formula & case & functional & remark & reaction energy of filling the O vacancy (negative if favourable) (from ½F2, charge 0 when empty and +1 when filled, Fermi level at the conduction band minimum) [eV] & reaction energy of filling the O vacancy (negative if favourable) (from ½F2, charge +2 when empty and +1 when filled, Fermi level at the conduction band minimum) [eV] \\
\hline
substitutional fluorine impurity (F_O) in an amorphous oxide of In and Zn in the atomic ratio 1:3 & O site originally coordinated by two Zn at 1.99 and 2.02 Å and two In at 2.13 and 2.30 Å & DFT (r2SCAN) & a learned potential made the glass; not checked against measurements; one site in one model; includes a lasting rearrangement of the glass & -5.12 & -4.45 \\